Calculated properties

Formula  Space group  System  Theory  Remark  Result
Cd2Zn2STe3  Pm  on the lattice of Hg2Zn2STe3  M06-SX  -  theoretical smallest direct gap 0.901 eV
W3V2Hf2  R-3m  -  SevenNet-0 (machine-learned potential)  -  bulk modulus 202 GPa
Ni2TiMg  Fm-3m  -  GGA-PBEsol  doubtful: two programs disagree under PBEsol  phonon-limited resistivity at 300 K 18 μΩ cm
AlZnAsS  R3m  -  PET-OMAD-S (machine-learned potential)  -  volume 21 Å³/atom